{"compound": "Nb5Mn4Ru", "space_group": "P4/mmm", "system": "(110) surface, 6.5 Å film", "method": "PBEsol", "average nearest-neighbor distance [Å]": 2.564, "film thickness measured between the outermost atomic centers [Å]": 4.472, "shortest interatomic distance d_min [Å]": 2.470}